Calculated properties

Fe3NiC4 (#8) | DFT-PBE | magnetic moment 0.71 μB per atom